Calculated properties

formula	symmetry	system	theory	on-site IFC of Sb (isotropic) [eV/Å²]
zinc-blende InP	F-43m	Sb on In's site, neutral	r²SCAN	7.5